Relaxed structures from a DFT study of the P vacancy at the perfect screw dislocation in InP (F-43m)

They can include metastable forms and reference structures, such as a clean host or a free molecule. Learned potentials proposed many of the starting structures, and made any amorphous part.

The defect in the dipole's cell (In288P287, charge +2, net moment 1 μB), relaxed in r2SCAN:
575
Lattice="22.1075 -20.4519 2.0873 21.4886 20.4519 -2.0897 0 0 16.707" pbc="T T T"
In 31.325 10.645 -1.032
P 14.4 9.722 -0.801
P 28.908 9.823 -0.808
In 14.391 7.163 -0.708
P 26.501 6.434 -0.623
P 21.648 9.809 -0.572
In 16.807 10.59 -0.637
In 24.056 10.682 -0.618
P 16.804 13.15 -0.597
In 26.459 14.113 -0.643
P 19.252 6.379 -0.547
In 21.655 7.254 -0.532
P 24.049 13.238 -0.538
In 19.21 14.024 -0.504
In 19.28 3.827 -0.388
P 19.182 16.578 -0.331
In 21.583 17.465 -0.316
In 42.35 0.419 0.03
In 24.181 0.458 -0.045
P 21.477 20.01 -0.019
In 34.907 0.375 0.054
In 6.013 0.496 0.11
P 26.791 -3.779 0.417
In 14.699 -3.072 0.411
P 5.914 3.035 0.417
In 29.192 -2.881 0.543
In 37.424 3.775 0.455
P 34.999 2.909 0.642
P 12.348 -4.044 0.738
In 8.325 3.841 0.68
In 12.286 -6.561 0.816
P 8.329 6.41 0.785
P 31.641 -7.225 0.869
In 32.556 7.224 0.9
P 10.751 9.769 1.022
P 32.55 9.782 1.019
In 10.747 7.199 1.133
P 9.839 -7.251 1.18
In 34.044 -6.397 1.235
In 30.164 3.774 1.172
P 30.156 6.351 1.184
In 13.174 10.576 1.248
P 34.006 -3.762 1.33
In 27.692 10.708 1.298
P 13.231 2.889 1.377
P 15.616 6.339 1.416
P 27.696 13.267 1.405
P 11.149 -0.611 1.523
In 18.024 7.205 1.525
In 25.279 7.282 1.471
P 18.018 9.764 1.468
P 25.282 9.838 1.453
In 20.426 10.636 1.519
In 15.589 14 1.479
P 4.938 -3.782 1.647
In 7.337 -2.875 1.566
P 27.754 3.008 1.576
In 15.626 3.779 1.579
P 22.874 6.412 1.561
P 20.414 13.192 1.584
In 22.821 14.068 1.57
In 36.46 -3.009 1.655
P 20.5 2.97 1.729
In 22.895 3.86 1.71
P 22.782 16.62 1.756
In 27.875 0.474 1.88
P 25.468 -0.407 2.028
In 13.46 0.382 2.002
P 18.203 -0.464 2.109
P 36.275 -0.469 2.051
In 20.589 0.427 2.056
In 38.718 0.405 2.118
In 2.372 0.454 2.088
P 7.228 -0.356 2.177
P 20.799 -17.486 2.404
In 23.204 -16.601 2.412
P 23.119 -3.828 2.389
In 18.281 -3.013 2.385
In 25.516 -2.947 2.444
P 15.884 -3.891 2.525
P 38.66 2.94 2.504
In 4.715 3.872 2.522
P 23.179 -14.046 2.563
In 18.338 -13.249 2.605
In 25.588 -13.182 2.644
In 20.741 -9.819 2.613
P 20.735 -7.259 2.558
In 23.14 -6.387 2.568
P 15.922 -14.118 2.711
P 18.331 -10.691 2.666
P 25.588 -10.619 2.673
P 28.006 -7.188 2.73
In 15.893 -6.445 2.664
P 30.465 -3.775 2.728
In 11.036 -3.016 2.697
In 27.996 -9.753 2.817
P 9.552 3.12 2.841
In 33.805 3.795 2.824
In 13.486 -9.855 2.88
P 13.488 -7.302 2.919
In 30.426 -6.361 2.918
P 33.78 6.354 2.947
In 9.478 0.584 3.093
In 31.332 10.678 3.138
P 35.29 -7.311 3.304
In 8.627 -6.326 3.311
P 31.361 3.067 3.32
P 11.985 6.341 3.271
In 28.914 7.276 3.278
P 28.916 9.834 3.344
In 11.988 3.768 3.392
P 14.382 9.76 3.384
P 8.661 -3.755 3.517
In 32.831 -3.079 3.533
P 26.513 6.42 3.539
In 14.394 7.193 3.474
In 16.798 10.605 3.543
In 26.458 14.099 3.528
P 19.243 6.362 3.63
In 21.647 7.242 3.644
P 21.646 9.798 3.604
In 24.054 10.673 3.553
P 16.786 13.167 3.584
P 24.047 13.228 3.635
P 37.679 -3.893 3.718
P 16.854 2.922 3.715
In 26.53 3.867 3.677
In 19.196 14.035 3.679
In 3.698 -2.949 3.784
P 24.131 3.003 3.805
In 19.258 3.805 3.787
In 40.084 -3.014 3.855
P 19.156 16.592 3.858
In 21.562 17.473 3.873
P 28.883 -0.468 4.092
P 39.997 -0.465 4.144
P 21.838 -0.439 4.137
In 16.896 0.386 4.134
In 24.217 0.459 4.081
P 14.46 -0.484 4.249
P 3.52 -0.416 4.171
In 42.394 0.422 4.181
P 21.448 20.018 4.19
In 35.343 0.419 4.278
In 5.896 0.452 4.253
In 31.05 0.773 4.304
P 24.42 -17.452 4.482
In 19.586 -16.639 4.517
P 19.503 -3.869 4.479
In 21.897 -2.986 4.454
In 19.523 -6.423 4.642
P 26.722 -3.813 4.59
In 14.634 -3.029 4.586
P 5.938 3.015 4.596
In 37.468 3.808 4.644
P 19.556 -14.084 4.677
P 26.799 -14.024 4.739
In 21.966 -13.211 4.659
P 21.954 -10.654 4.705
In 24.363 -9.791 4.748
P 17.119 -7.295 4.735
P 24.35 -7.231 4.678
In 29.129 -2.987 4.707
P 33.076 -0.686 4.742
In 14.716 -13.268 4.833
In 17.124 -9.849 4.767
In 26.755 -6.374 4.783
P 35.062 2.92 4.827
In 29.208 -13.182 4.927
P 14.716 -10.718 4.925
P 29.206 -10.623 4.923
P 12.193 -3.772 4.887
In 8.323 3.956 4.902
P 31.637 -7.267 5.048
In 12.231 -6.363 4.983
P 8.314 6.49 4.976
In 32.566 7.259 5.07
In 31.628 -9.831 5.158
P 10.752 9.779 5.202
P 32.555 9.811 5.189
In 10.753 7.213 5.308
P 9.833 -7.211 5.358
In 34.085 -6.595 5.411
In 30.104 4.009 5.434
P 30.122 6.526 5.383
P 34.154 -4.07 5.489
In 13.172 10.579 5.47
In 27.69 10.689 5.465
P 13.215 2.827 5.59
P 15.609 6.317 5.59
In 25.283 7.276 5.632
P 18.016 9.759 5.639
P 25.28 9.83 5.623
P 27.682 13.245 5.582
In 7.359 -2.922 5.718
P 22.879 6.403 5.731
In 18.018 7.196 5.701
In 20.426 10.634 5.693
In 15.58 13.988 5.68
In 22.827 14.07 5.743
P 4.946 -3.801 5.819
In 36.506 -3.08 5.837
P 27.748 3.018 5.778
In 15.615 3.75 5.767
P 20.417 13.193 5.755
P 20.499 2.967 5.896
In 22.893 3.851 5.875
P 22.792 16.626 5.927
In 9.451 0.547 6.047
In 27.669 0.464 6.14
P 18.209 -0.475 6.2
P 36.587 -0.539 6.242
P 25.319 -0.425 6.249
In 20.592 0.421 6.179
P 7.108 -0.417 6.307
In 38.924 0.407 6.309
In 2.359 0.452 6.309
In 13.358 0.345 6.437
In 18.271 -3.018 6.54
P 20.806 -17.486 6.578
In 23.208 -16.606 6.585
P 23.099 -3.838 6.578
In 25.493 -2.963 6.636
P 23.182 -14.051 6.739
P 20.729 -7.259 6.744
P 15.876 -3.9 6.656
P 38.699 2.935 6.678
In 4.711 3.869 6.676
In 18.35 -13.234 6.783
In 25.589 -13.184 6.824
P 25.578 -10.627 6.849
In 20.743 -9.816 6.795
In 15.896 -6.452 6.821
In 23.133 -6.393 6.752
P 15.938 -14.094 6.899
P 18.334 -10.68 6.851
P 27.979 -7.223 6.898
P 30.406 -3.841 6.871
In 13.49 -9.841 7.014
In 27.99 -9.785 6.991
P 13.482 -7.289 7.014
P 33.049 -0.701 6.98
P 9.54 2.983 6.971
In 33.834 3.844 6.981
In 30.394 -6.408 7.083
In 11.042 -3.125 7.13
P 33.787 6.392 7.116
In 31.326 10.661 7.324
In 30.992 0.738 7.352
P 11.97 6.335 7.445
In 8.606 -6.349 7.502
In 32.832 -3.216 7.465
P 31.369 3.211 7.51
In 11.939 3.768 7.545
In 28.884 7.325 7.511
P 28.899 9.865 7.543
P 35.276 -7.314 7.566
P 11.152 -0.61 7.613
P 14.399 9.719 7.563
P 8.613 -3.792 7.729
P 26.491 6.441 7.724
In 14.392 7.16 7.651
In 16.805 10.593 7.723
In 24.063 10.674 7.729
In 26.464 14.104 7.705
In 26.487 3.893 7.839
P 19.258 6.375 7.805
In 21.664 7.247 7.817
P 21.654 9.803 7.778
P 16.798 13.153 7.768
P 24.053 13.231 7.811
P 16.892 2.934 7.897
In 19.204 14.026 7.855
P 37.657 -3.908 7.953
In 3.709 -2.937 7.953
P 24.1 3.004 7.987
In 19.287 3.822 7.965
P 19.166 16.581 8.036
In 21.568 17.465 8.047
In 40.057 -3.019 8.059
In 35.208 0.347 8.215
P 21.745 -0.439 8.332
P 28.953 -0.398 8.287
In 17.115 0.407 8.307
In 24.116 0.463 8.301
P 14.781 -0.529 8.401
P 39.972 -0.479 8.427
P 3.598 -0.401 8.359
In 42.362 0.416 8.41
P 21.452 20.007 8.376
In 6.004 0.493 8.47
In 21.869 -2.985 8.634
P 24.414 -17.45 8.664
In 19.609 -16.624 8.698
P 19.473 -3.863 8.656
In 21.975 -13.206 8.835
In 19.508 -6.417 8.822
P 26.745 -3.797 8.763
In 14.704 -3.069 8.766
P 5.911 3.033 8.774
In 37.44 3.765 8.798
P 19.567 -14.075 8.853
P 26.802 -14.025 8.919
P 21.961 -10.65 8.882
In 17.116 -9.836 8.948
In 24.369 -9.785 8.928
P 17.1 -7.28 8.917
P 24.36 -7.224 8.857
In 29.152 -2.937 8.857
In 14.721 -13.225 9.01
In 26.767 -6.363 8.956
P 35.024 2.841 8.953
In 8.322 3.84 9.036
In 29.205 -13.162 9.139
P 14.697 -10.671 9.101
P 29.21 -10.605 9.113
P 12.351 -4.038 9.092
P 8.327 6.409 9.141
P 31.628 -7.243 9.223
In 12.29 -6.554 9.171
In 31.637 -9.815 9.34
In 32.562 7.245 9.258
P 10.751 9.768 9.378
P 32.554 9.8 9.374
P 9.841 -7.238 9.534
In 10.746 7.199 9.488
In 34.024 -6.404 9.597
In 30.056 3.967 9.615
P 30.121 6.496 9.573
In 13.172 10.579 9.611
P 33.981 -3.809 9.695
P 13.234 2.89 9.732
In 27.691 10.715 9.666
P 15.621 6.336 9.772
In 25.281 7.284 9.829
P 18.023 9.76 9.821
P 25.284 9.84 9.808
P 27.698 13.272 9.763
In 15.579 14.011 9.842
In 7.339 -2.876 9.918
P 11.153 -0.609 9.876
P 27.697 3.061 9.95
In 15.631 3.777 9.933
P 22.878 6.409 9.918
In 18.029 7.202 9.877
In 20.432 10.631 9.87
P 20.419 13.188 9.934
In 22.827 14.062 9.92
P 4.941 -3.789 9.997
In 36.414 -3.028 10.019
P 20.504 2.967 10.088
In 22.898 3.857 10.073
P 22.786 16.614 10.107
In 27.685 0.534 10.29
P 36.2 -0.493 10.432
P 25.347 -0.413 10.402
In 13.465 0.382 10.357
In 20.599 0.426 10.434
P 18.21 -0.463 10.473
P 7.23 -0.357 10.53
In 2.353 0.45 10.46
In 38.651 0.378 10.498
P 23.099 -3.835 10.746
In 18.285 -3.012 10.744
P 20.805 -17.486 10.765
In 23.209 -16.602 10.771
In 25.493 -2.953 10.798
P 23.179 -14.047 10.92
P 20.727 -7.264 10.913
In 23.131 -6.392 10.923
P 15.887 -3.888 10.882
P 38.645 2.922 10.858
In 4.712 3.871 10.88
In 18.339 -13.252 10.958
In 25.587 -13.184 11
P 18.329 -10.694 11.02
P 25.583 -10.622 11.028
In 20.739 -9.822 10.969
In 15.897 -6.442 11.02
P 30.411 -3.79 11.044
P 15.924 -14.127 11.057
P 27.99 -7.196 11.079
In 11.039 -3.013 11.052
In 33.833 3.771 11.143
In 13.492 -9.845 11.236
In 27.989 -9.759 11.17
P 9.553 3.122 11.195
P 13.492 -7.294 11.275
In 30.408 -6.37 11.261
P 33.785 6.333 11.283
In 9.48 0.586 11.444
In 31.335 10.684 11.499
P 31.36 3.11 11.617
P 11.986 6.342 11.625
P 35.285 -7.308 11.664
In 8.629 -6.322 11.668
In 11.989 3.769 11.746
In 28.903 7.312 11.702
P 14.386 9.759 11.739
P 28.913 9.862 11.728
In 32.746 -2.981 11.799
In 14.395 7.192 11.827
P 8.664 -3.751 11.87
P 26.503 6.447 11.916
In 16.801 10.604 11.893
In 24.056 10.671 11.91
P 16.792 13.166 11.933
In 26.461 14.098 11.886
P 19.246 6.36 11.984
In 21.65 7.241 12
P 21.649 9.797 11.957
P 24.051 13.226 11.988
In 19.202 14.034 12.027
P 37.644 -3.879 12.095
In 3.701 -2.955 12.135
In 31.077 0.701 12.135
P 16.857 2.921 12.071
In 19.262 3.804 12.146
In 26.506 3.899 12.066
In 40.051 -3.011 12.218
P 24.124 3.005 12.18
P 19.159 16.59 12.201
In 21.564 17.47 12.22
P 28.862 -0.4 12.418
P 3.525 -0.422 12.526
P 21.854 -0.434 12.526
In 16.899 0.385 12.495
In 24.239 0.464 12.515
P 21.442 20.015 12.532
P 14.462 -0.484 12.605
P 39.894 -0.469 12.557
In 42.314 0.412 12.563
In 5.899 0.452 12.605
In 35.066 0.339 12.667
P 24.416 -17.454 12.843
P 19.507 -3.868 12.839
In 21.902 -2.982 12.821
In 19.571 -16.648 12.871
P 26.716 -3.799 12.944
In 14.636 -3.028 12.943
P 19.55 -14.092 13.032
In 21.96 -13.214 13.014
P 24.352 -7.226 13.033
In 19.524 -6.423 13.001
In 29.109 -2.929 13.005
P 5.94 3.015 12.951
In 37.425 3.773 12.99
P 26.799 -14.024 13.096
P 21.952 -10.655 13.06
In 17.124 -9.853 13.123
In 24.362 -9.788 13.103
P 17.121 -7.298 13.092
In 26.756 -6.362 13.131
P 32.789 -0.734 13.114
In 14.719 -13.277 13.182
P 12.195 -3.77 13.242
P 35.018 2.88 13.177
In 29.208 -13.178 13.282
P 14.717 -10.726 13.277
P 29.209 -10.617 13.276
In 12.233 -6.36 13.34
In 8.324 3.959 13.255
P 8.316 6.494 13.329
P 31.64 -7.25 13.393
In 32.571 7.234 13.419
In 31.63 -9.82 13.509
P 32.554 9.79 13.539
P 10.754 9.788 13.553
P 9.835 -7.207 13.716
P 30.148 6.439 13.748
In 10.755 7.22 13.66
In 34.083 -6.545 13.754
P 34.119 -3.993 13.775
In 30.134 3.9 13.81
In 13.172 10.592 13.815
In 27.687 10.696 13.846
P 13.214 2.827 13.943
P 15.61 6.315 13.942
P 27.68 13.25 13.948
In 25.275 7.287 14.009
P 18.019 9.758 13.989
P 25.275 9.838 13.989
In 20.427 10.633 14.044
In 15.588 13.993 14.024
In 7.363 -2.922 14.07
P 27.754 3.025 14.145
In 15.614 3.749 14.119
P 22.874 6.409 14.094
In 18.017 7.196 14.052
P 20.422 13.192 14.104
In 22.831 14.069 14.094
P 4.95 -3.802 14.171
In 36.468 -3.036 14.213
In 22.892 3.857 14.246
P 20.499 2.968 14.258
P 22.8 16.625 14.272
In 9.455 0.548 14.396
P 18.213 -0.474 14.562
P 25.476 -0.388 14.643
In 20.596 0.422 14.554
In 27.88 0.496 14.602
P 36.309 -0.515 14.711
P 7.115 -0.417 14.657
In 38.713 0.38 14.711
In 2.354 0.452 14.654
In 13.353 0.345 14.79
P 20.785 -17.492 14.937
In 23.192 -16.612 14.941
P 23.126 -3.822 14.939
In 18.272 -3.018 14.898
P 15.877 -3.903 15.011
In 25.522 -2.933 15.006
P 38.652 2.924 15.039
In 4.71 3.871 15.027
P 23.177 -14.054 15.094
In 18.336 -13.247 15.138
P 20.738 -7.256 15.099
In 23.144 -6.381 15.109
P 15.924 -14.121 15.249
In 25.586 -13.182 15.178
P 18.332 -10.689 15.205
P 25.582 -10.621 15.203
In 20.742 -9.816 15.15
P 27.988 -7.205 15.249
In 15.894 -6.456 15.176
P 30.38 -3.803 15.217
In 27.996 -9.775 15.343
P 9.541 2.984 15.323
In 33.781 3.824 15.33
In 13.488 -9.852 15.368
P 13.481 -7.298 15.368
In 30.407 -6.399 15.432
In 11.04 -3.125 15.485
P 33.784 6.372 15.469
In 32.807 -3.345 15.798
P 31.428 2.852 15.751
P 11.97 6.337 15.796
P 35.279 -7.293 15.901
In 8.606 -6.349 15.861
In 11.939 3.77 15.897
In 28.913 7.27 15.869
P 11.149 -0.611 15.967
P 8.612 -3.792 16.085
In 31.929 0.28 16.082
In 26.504 3.887 16.216
P 37.665 -3.902 16.289
In 3.715 -2.935 16.302
P 16.887 2.935 16.251
P 24.114 3.002 16.346
In 40.068 -3.022 16.403
P 29.359 -0.366 16.624
P 39.956 -0.479 16.74
P 3.609 -0.398 16.697
P 21.792 -0.431 16.687
In 17.103 0.407 16.658
P 14.773 -0.532 16.753
P 24.411 -17.45 17.014
P 19.483 -3.859 17.01
In 21.881 -2.978 16.989
In 19.573 -16.642 17.052
P 19.555 -14.087 17.208
In 21.965 -13.211 17.188
P 21.963 -10.651 17.235
P 24.377 -7.214 17.21
In 19.511 -6.415 17.175
P 26.804 -14.021 17.27
In 17.113 -9.84 17.301
In 24.372 -9.778 17.281
P 17.103 -7.283 17.27
In 26.787 -6.346 17.315
In 14.715 -13.241 17.362
In 29.207 -13.156 17.491
P 14.695 -10.683 17.453
P 29.215 -10.596 17.465
In 31.644 -9.806 17.693
